Simulation summary

crystal	space group	case	theory	remark	result
MoOCl3	C2	neutral Cl vacancy (site 1 of 3), periodic cell with 30 atoms	PBEsol+DMFT	-	largest lasting moment of a d shell in the paramagnet 1.513 μB; largest instantaneous moment of a d shell 2.082 μB
Pt3Cu2Al10	C2/m	neutral Al on the Pt site (site 1 of 2), 45-atom host supercell, chemical potentials taken from the elemental phases	MACE-MPA-0 (machine-learned potential)	-	formation energy 2.93 eV
Ni3Fe(110) surface	P4/mmm	7.0 Å thick	optB86b-vdW	doubtful: it includes the strain energy of another functional's geometry	surface energy 2.64 J/m2
CoAu2CuSn4	P3m1	neutral Au vacancy (next to 1 Au, 1 Cu and 6 Sn), periodic cell with 32 atoms	DFT-HSE06	-	density of states within about 0.4 eV of the Fermi level 0.372 states/eV per atom
Al2Te5	C2/m	substitutional Ge impurity at the Al site, 1 out of 10	rVV10	doubtful	net spin moment of the cell 0.426 μB; largest spin moment on one atom 0.059 μB
NaAgC2	P4/mmm	(110) surface, 7.9 Å film	DFT-PBEsol	-	electron affinity 3.77 eV
PdAuNiSn2	P3m1	substitutional Pb impurity at the Sn site (next to 3 Ni and 3 Pd), 1 out of 12	DFT-HSE06	-	substitution energy 0.73 eV
Zr4AgZn(110) surface	P4/mmm	4.6 Å thick	HISS+SOC	-	calculated band gap 0.00 eV
LaBiO2Se	P21/m	-	mBJ	-	calculated band gap 3.02 eV
rock-salt NbC	Fm-3m	Cd substituting for Nb, 1 in 16	DFT-r2SCAN	-	density of states within about 0.4 eV of the Fermi level 0.361 states/eV per atom
Sc2Pd2Sn(0001) surface	R-3m	4.9 Å thick	DFT-PBEsol	-	density of states within about 0.2 eV of the Fermi level 0.895 states/eV per atom
K2PdS2(010) surface	Cmc21	17.2 Å thick	AM05	-	calculated band gap 0.23 eV
In2AlPAs2	P-3m1	-	mTASK	-	density of states within about 0.2 eV of the Fermi level 0.423 states/eV per atom
W2CoPt(100) surface	I4/mmm	3.8 Å thick	DFT-HSE06	-	density of states within about 0.2 eV of the Fermi level 0.729 states/eV per atom
BeZnTe2	I-42d	-	PET-OMAD-S+D3(BJ) (machine-learned potential)	-	shear modulus (Hill average) 32.50 GPa; Young's modulus (Hill average) 82.41 GPa; elastic constant C11 88.93 GPa; elastic constant C12 45.37 GPa; elastic constant C13 44.45 GPa; elastic constant C33 85.95 GPa
TlCr5Se8	P-1	Ti substituting for Cr (site 1 of 3), 1 in 10	DFT-r2SCAN	-	lattice constant a 3.668 Å; lattice constant b 9.142 Å; lattice constant c 9.679 Å; mean distance from the doped site to its 6 nearest neighbours 2.572 Å; change in volume per atom 1.276 %
LaAl2Si2	I4/mmm	neutral La vacancy, periodic cell with 45 atoms	DFT-r2SCAN	-	density of states within about 0.4 eV of the Fermi level 0.392 states/eV per atom
In5AlAs2Sb4	P1	neutral Sb vacancy (site 4 of 4), 36-atom host supercell, chemical potentials taken from the elemental phases	SOGGA	doubtful: it includes the strain energy of another functional's geometry	formation energy 2.64 eV
YAuSi	P-6m2	-	r²SCAN+SOC	-	density of states within about 0.4 eV of the Fermi level 0.493 states/eV per atom
MgB4	Pnma	substitutional Au impurity at the B site (6-fold site), 1 out of 32	TM	-	calculated gap between filled and empty levels 0.000 eV
MgHg2SeTe2	Cm	-	DFT-PBEsol	without LO-TO splitting	highest zone-center phonon 277 cm-1
PtPdSi	Pm	substitutional Ge impurity at the Si site (site 3 of 3), 1 out of 12	PET-MAD-S 1.6 (machine-learned potential)	-	substitution energy 0.85 eV
KBa4Bi3O	Fmmm	substitutional Y impurity at the Ba site, 1 out of 16	DFT-PBEsol	-	lattice constant a 12.54 Å; lattice constant b 12.68 Å; lattice constant c 16.29 Å; mean distance from the doped site to its nearest neighbour 2.072 Å; change in volume per atom -2.048 %
Nb2Al	I4/mcm	-	MS-B86bl	-	density of states within about 0.4 eV of the Fermi level 0.706 states/eV per atom
MgCd7Se6Te2	C2	substitutional Cl impurity at the Se site (site 2 of 3), 1 out of 18	DFT-HSE06	doubtful	substitution energy 0.80 eV
Ta3O7F(010) surface	Cmmm	5.3 Å thick	DFT-PBEsol	-	ionization potential 5.90 eV
Fe2Co2Al7	C2/m	(010) surface, 7.4 Å film	DFT-HSE06	-	calculated band gap 0.00 eV
CoTe2(110) surface	C2/m	10.0 Å thick	MS-PBEl	-	work function 4.73 eV
Sn4PtS8Se2	Cm	2D form, 2-layer slab	r²SCAN+D3(BJ)	doubtful: the reference from which the result counts may be unsound	electron affinity 4.92 eV
Sr2Cu3O5(100) surface	Cmmm	3.9 Å thick	BLYP	-	work function 3.83 eV
V2Mo	I4/mmm	(110) surface, 8.5 Å film	DFT-HSE06	-	work function 4.82 eV
MnFe2Ni(11-20) surface	P-6m2	4.9 Å thick	DFT-PBEsol	-	mean distance to the nearest neighbour 2.372 Å; distance between the film's outermost nuclei 4.394 Å; shortest distance between two atoms 2.354 Å